DFT results

Crystal & System & Method & Remark & Substrate kinetic energy Ek at 0.8 fs [eV] & Substrate kinetic energy Ek at 5 fs [eV] & Substrate kinetic energy Ek at 9.2 fs [eV] & Substrate kinetic energy Ek at 13.6 fs [eV] & Substrate kinetic energy Ek at 18.9 fs [eV] & Substrate kinetic energy Ek at 20.3 fs [eV] \\
\hline
clean Si(100)-p(2×2) (buckled dimers) + 10.2 Cl/nm² & one impact of a neutral 50 eV Ar atom, incident along the normal, aimed at a point 0.1 Å from the highest atom, which is Cl, on a line that passes 0.10 Å from Cl 1.0 Å above the top and 1.68 Å from Si at the top, slab at 0 K, depths below the host's highest atom, negative above it & r2SCAN molecular dynamics & one trajectory, not a mean & 0.00 & 0.00 & 0.01 & 0.50 & 12.58 & 19.98 \\